Computed values

H interstitial in amorphous Sn-Zn-O (Sn:Zn = 1:1), 155-atom sample no. 6, Fermi level at the conduction band minimum, against ½H2 | DD-PBE0 (remark: a learned potential made the glass; not checked against measurements; includes a lasting rearrangement of the glass) | minimum E_form over sites (q = -1, hydroxyl next to 2 trapped electrons) 0.40 eV
In-Ga-Zn oxide (amorphous, 1:4:1 metal atomic ratio), Ga atom (bonded to 4 O; to 5 O without the defect; 2.27 Å from the defect) at an O vacancy (charge 0; the missing O was bonded to 3 Ga; nearest metals Ga at 2.2 Å, Ga at 2.3 Å, Ga at 2.3 Å, Zn at 2.8 Å and Ga at 3.1 Å) | LAK on r2SCAN geometries (remark: such values missed their lab check; a learned potential made the glass; includes a lasting rearrangement of the glass) | ⁷¹Ga quadrupole coupling C_Q (eQV_zz/h) 14.4 MHz
a-SiO2 surface at a coverage of 4.1 OH/nm², band of the twist of CH2 bonded to C and N (mixed with the bend of OH bonded to Si; the higher in wavenumber of 2 such; one mode per cell) at the reacting site after the step O-H* + SiMe3(NC4H8) → O-SiMe2(NC4H8)* + CH4, 1.5 nm² cell | rev-vdW-DF2 (remark: not checked against measurements; one small patch, and a learned potential made the glass; the product may have lower forms) | infrared intensity per cell for polarization perpendicular to the surface 0.2 km/mol
In-Ga-Zn oxide (amorphous, 1:3:2 metal atomic ratio), H atom (neighbours Ga at 1.55 Å (which has 3 O); nearest O at 2.48 and 2.49 Å) at an O vacancy with one H 3.9 Å away (charge 0; as H on metal; the missing O was bonded to 2 Ga and 1 Zn; the metals nearest to the vacant site are Zn at 1.4 Å, Ga at 1.9 Å, Ga at 2.3 Å, Zn at 3.1 Å and Zn at 3.7 Å) | HSE06 on r2SCAN geometries (remark: a learned potential made the glass; this form is never the stable one in HSE06) | atomic s spin population ρs in the PAW sphere 0.000 electrons
β-Si3N4(0001) with 6.0 F and 6.0 NH per nm², etch step (*N)SiF3 + H2O(g) → *NH + SiF3(OH)(g) (H2O breaking the last Si-N back bond; once the site has reacted with 2 HF), 1.50 nm² cell | r2SCAN+rVV10 | interatomic distance between the newly bonded N and H atoms in the product 1.01 angstrom
m-ZrO2(-111) fluorinated to 18.0 F per nm², ligand transfer F* + Ga(CH3)3 → CH3* + GaF(CH3)2, which hands CH3 to a top Zr atom (originally bonded to 5 F and 3 O), 1.33 nm² cell | ωB97M-V//r2SCAN+rVV10 (remark: not checked against measurements; the starting site has a lower form; the surface is metastable, as it has a lower form) | E_ads before reaction (negative = bound) -0.58 eV | ΔE (separated reactants → separated products) 0.96 eV | ΔE from separated reactants to adsorbed products, prior to desorption -0.47 eV | reaction energy of the product desorption step 1.43 eV
cubic yttrium oxide, pair made of substitutional nitrogen on the oxygen site and substitutional fluorine on the oxygen site, charge -1, spin 1/2, about C1 symmetry, nucleus: O with 4 Y at 2.21 to 2.29 Å, 2.25 Å from the atom with the most spin | r2SCAN on HSE06 geometries (remark: this charge is never the stable one; in a test radical the isotropic part was over 25% off the all-electron value) | ¹⁷O isotropic hyperfine coupling constant -16.5 MHz | A_dip(¹⁷O) (A∥ = A_iso + 2A_dip) -4.02 MHz
gaseous Ru(SiCl3)Cl(CO)3 | ωB97X-D3(BJ) | total dipole moment 2.96 D